Calculated properties

Formula, Space group, System, Method, PM-phase bandgap E_g with the frontier bands treated in DMFT [eV], Paramagnetic-state persistent on-site moment (one Cartesian component) from dynamical mean-field theory on the frontier bands [Bohr magnetons]
HfVO4, "C2/m, No. 12", "bands: r2scan, kelvin: 600", "r2SCAN+DMFT on the frontier bands at 600 K, paramagnetic", 1.6, 1